DFT results

optB88-vdW gives Bi2TeSSe (Pm, monoclinic) a mixing energy relative to Bi2Te2Se and Bi2S2Se in the P2/m structure of 24.60 meV per atom.